Calculated properties

Task: estimate the hybrid DFT (HSE06) result for orthorhombic LiMg5NbO8 (space group Immm, no. 71).
Answer: energy of formation -2.69 eV per atom